Calculated properties

Calculations on Cu2SeTe [P-6m2] with LDA yield a density of states N(E) averaged over approximately EF ± 0.2 eV of 0.542 states/eV per atom and an average Fermi velocity of 6.851 10⁵ m/s.

With PBE+D3(BJ), we obtain for Zr2TiMoSe8 [No. 10] (remark: doubtful: the average over energy may be far from the value at the Fermi level itself, and can even change the other way) a density of states N(E) averaged over approximately EF ± 0.4 eV of 0.462 states/eV per atom.

Calculations on cobalt(II) metaphosphate (CoP2O6) [No. 15] with PBEsol yield a magnetic moment of 0.33 μB/atom.

With PW91, we obtain for β1-PdZn (+2% uniaxial strain along [100]) a min. optical phonon freq. at Γ (imag. as negative) of 148.5 cm^-1.